PBEsol ΔSCF on r2SCAN+rVV10 geometries predicts that a surface N atom (bonded to 2 H and Al, and to Al of the adsorbate; donating an H bond to N; level with the adsorbate-free surface's top heavy atom) beside the adsorbed product of the step N-H* + N-AlMe2* → (N)2AlMe* + CH4 (earlier: AlMe3 monomer binds at N-H and loses Me as CH4) on AlN(10-10) with coadsorbed NH2 and H, one on each first-layer Al and N atom, respectively (coverage 1.08 × 10¹⁴ cm⁻²) (remark: its lab check passed, but had no case like this; the product may have lower forms) has a core-level N 1s binding energy (from the vacuum level of the adsorbate-free surface, calibrated to one measured line) of 402.85 eV and a core-level N 1s binding-energy shift (relative to the substrate's own line) of 1.91 eV.
r2SCAN ΔSCF on r2SCAN+rVV10 geometries predicts that an N atom (bonded to 2 H and C, and to Al of the surface) of intact adsorbed BuNH2 on amorphous Al2O3 surface with OH at an areal density of 7.2 nm⁻² (coverage 0.90 × 10¹⁴ cm⁻²) (remark: one small patch, and a learned potential made the glass; the surface is metastable, as it has a lower form) has a core-level N 1s binding energy (from the vacuum level of the adsorbate-free surface, calibrated to one measured line) of 406.02 eV.